Simulation summary

According to r²SCAN, Fe replacing Pt in PtSnO4 (I41md) (12.5% Fe doping) (remark: doubtful: the moment doesn't fit the electron count, so bands are partly filled on this k-mesh) has a theoretical widest gap near the Fermi level of 1.249 eV and a theoretical gap between filled and empty levels of 0.000 eV.